- YAgTe2 [P-421m]: r²SCAN C44 25.46 GPa, ν_H 0.290, polycrystalline longitudinal elastic wave velocity v_l 3.452 km s⁻¹, isotropic aggregate V_S 1.877 km s⁻¹, θ_D from the mean sound velocity 200.8 K